Crystal  System  Functional  Remark  ΔE (reaction, separated products, best site found) [eV]
monoclinic HfO2(-111) bearing 2.3 terminal OH and 2.3 bridging OH per nm² (hydroxylated)  reaction O-H* + O-SiH2(NEt2)* → (O)2SiH2* + HNEt2 (later ligand exchange; following O-H* + SiH2(NEt2)2 → O-SiH2(NEt2)* + HNEt2; the grafted Si is bonded to one O of the surface), periodic cell with a 1.31 nm² cross section  rev-vdW-DF2//r²SCAN+rVV10  not checked against measurements  0.55